BiInF₆ (R3̄), (112̄0) surface, 11.7 Å film / LDA / EA 4.62 eV